Simulation summary

1. P-AuBr, -4.5% [100] uniaxial strain, lateral dimensions fixed: vdW-DF-cx (remark: without LO-TO splitting) top optical phonon 243 cm⁻¹